With r2SCAN shifted to the HSE06 gap, we obtain for Na4TeO5 in P-1 a direct optical absorption onset E_onset at 1 μm⁻¹ of 4.44 eV, a calculated absorption onset energy minus bandgap of 0.42 eV, a direct optical absorption onset E_onset at 10 μm⁻¹ of 5.14 eV, an absorption coefficient at 589 nm from direct transitions of 0.00 per μm and a theoretical maximum power conversion efficiency of a 0.5 μm thick solar cell from direct absorption of 0.0 %.
With r2SCAN+rVV10, we obtain for monoclinic K2NpSe3 in C2/m, #12 a calculated energy gap of 1.41 eV.
Calculations on orthorhombic PtZn3 in Pmmn, #59 with r²SCAN yield a ħω_p of 6.76 eV, an rms Fermi velocity ⟨v_F²⟩^(1/2) of 9.40 ×10⁵ m/s, a bulk resistivity × electron mean free path of 10.9 ×10⁻¹⁶ Ω m², a minimum plasma energy ħω_p of 5.59 eV, a Drude plasma energy (maximum over directions) of 8.45 eV and a resistivity–mean free path product along the best axis of 7.50 ×10⁻¹⁶ Ω m².
Calculations on triclinic WSCl4 in P-1, #2 with r2SCAN+U+rVV10 yield a VB1–VB2 splitting of 0.00 eV.
Calculations on GdRuC2 in Cmcm with r²SCAN yield a reflectivity at 450 nm of 46 %, a reflectivity at 550 nm of 49 %, a reflectivity at 633 nm of 45 % and a reflectivity at 650 nm of 45 %.
Calculations on Mg7FeSi4O16 in P-1 with r2SCAN+U yield a me* of 17.00 m0.
Calculations on hexagonal Cr2AlB6 in P6/mmm, #191 with r²SCAN yield a density of states at the Fermi level of 0.19 per eV per atom.
Calculations on Mg2GaSn2 in Cmc21 with r²SCAN yield a formation enthalpy of 0.00 eV per atom.
Calculations on trigonal CaPbCr2O8 in P-3m1, #164 with r²SCAN yield an average atomic basin volume of calcium from Bader analysis of 12.5 Å3, an average atomic basin volume of lead from Bader analysis of 20.7 Å3, an average atomic basin volume of chromium from Bader analysis of 7.1 Å3 and an average atomic basin volume of oxygen from Bader analysis of 17.2 Å3.
With r²SCAN, we obtain for monoclinic SrMg in C2/m, #12 an imaginary part of the dielectric constant due to interband transitions at 3 eV of 4.9 and an imaginary part of the dielectric constant due to interband transitions at 5 eV of 1.8.
With r²SCAN, we obtain for monoclinic Ca2Ni2Zn3 in C2/m, #12 a stiffness coefficient c11 of 86.5 GPa, a stiffness coefficient c12 of 34.8 GPa, a stiffness coefficient c13 of 36.1 GPa, a stiffness coefficient c22 of 126 GPa, a stiffness coefficient c23 of 75.8 GPa and a stiffness coefficient c33 of 112 GPa.
With r²SCAN, we obtain for tetragonal Mg3AgIn12 in P4/mmm, #123 an ε′(633 nm) of -41 and an optical dielectric constant (imaginary part, 633 nm) of 17.